DFT results

| crystal | symmetry | system | experiment | theory | result |
|---|---|---|---|---|---|
| NiWP2 | P63/mmc | (10-10) surface, 14.4 Å film | - | HSEsol | vacuum work function 5.12 eV |
| La<sub>4</sub>Ni<sub>3</sub>O<sub>8</sub> | I4/mmm | copper replacing nickel (site 2 of 2), substituted fraction x = 1/6 | - | r2SCAN | lattice parameter a 3.964 Å; length of lattice vector c 26.12 Å; mean dopant-site bond length (CN = 4) 2.039 Å; volume change per atom 0.313 % |
| ScSe<sub>2</sub> | P-1 | - | - | HSE06+D3 | atomic volume 25.5 Å3/atom |
| InGa<sub>4</sub>NAs<sub>4</sub> | Cm | neutral gallium-on-arsenic antisite (site 2 of 4), relative to the pure elements, supercell of 30 atoms | - | r2SCAN+D3(BJ) | formation energy E<sub>f</sub> 1.61 eV |
| BaTa<sub>2</sub>O<sub>6</sub> | C2/m | molybdenum replacing tantalum, substituted fraction x = 1/12 | undoped BaTa2O6 (orthorhombic): band gap 4.1 eV | HSE06 | calculated widest band gap in the vicinity of the Fermi level 2.304 eV; calculated E<sub>LUMO</sub> − E<sub>HOMO</sub> 2.304 eV; total spin magnetic moment of the cell 1 μ_B |
| (110)-oriented YAu<sub>8</sub>Al<sub>2</sub> surface | C2/m | t<sub>film</sub> = 12.1 Å | - | SG4 | average DOS within approximately ±0.2 eV of the Fermi level 0.360 states/eV per atom |
| CeSnBi2 | C2/m | - | - | r2SCAN | atomic volume 28.7 Å3/atom |
| Ga<sub>2</sub>Al<sub>2</sub>AsSb<sub>3</sub> | P1 | neutral gallium-on-aluminum antisite (next to 1 As and 3 Sb), relative to the pure elements, supercell of 32 atoms | - | PBEsol | formation energy E<sub>f</sub> 0.03 eV |